Simulation summary

| formula | symmetry | case | method | remark | result |
|---|---|---|---|---|---|
| SiOCH, modeled as methylated amorphous SiO2 with 2.8 Si-CH3 and 1.4 OH per nm² | - | reaction WF6 → WF5* + F* (opening one of the surface's Si-O bonds), 1.45 nm² cell, gas at 10 Pa | transition-state theory on HSE06-D3(BJ)//r²SCAN+rVV10 | r2SCAN+rVV10 missed its lab check on sticking probabilities; one patch of a glass that a learned potential made; the product can fall back, so it assumes a further step that takes 1 s; the slab may have a lower form; with estimated vibrations | base-10 logarithm of the per-site net rate in s⁻¹ at 150 °C, assuming no competing reactions -15.2; base-10 logarithm of the per-site net rate in s⁻¹ at 250 °C, assuming no competing reactions -14.9; base-10 logarithm of the per-site net rate in s⁻¹ at 350 °C, assuming no competing reactions -14.7; base-10 logarithm of the per-site net rate in s⁻¹ at 450 °C, assuming no competing reactions -14.5 |
| Ni3Si | Pm-3m | interstitial N, most stable site, N next to 6 Ni | r2SCAN meta-GGA | - | N Bader charge -1.02 e; volume of the N atom's Bader basin 6.5 Å3 |
| slab model of the monoclinic HfO2 (011) surface (P21/c, free-standing, 3 cation layers) | - | bare | r²SCAN+rVV10 | this method missed its lab check | cation interlayer relaxation Δd_1,2 vs. bulk (counted from the higher-E_vac surface) -7.6 %; cation interlayer relaxation Δd_2,3 vs. bulk (counted from the higher-E_vac surface) -4.4 % |
| hexagonal lanthanum(III) oxide | - | v(La), charge 0, spin 1/2, about C1 symmetry, nucleus: O with 1 O at 1.33 Å and 5 La at 2.78 to 2.91 Å, 1.33 Å from the atom with the most spin | PBEsol on HSE06 geometries | a lower, rearranged state exists; the state is in doubt | ¹⁷O Fermi contact term -13.8 MHz; axial component of the ¹⁷O hyperfine tensor, (A∥ − A_iso)/2 -58.6 MHz; ∫(ρ↑ − ρ↓) dV over the atom's Voronoi cell 0.350 electrons |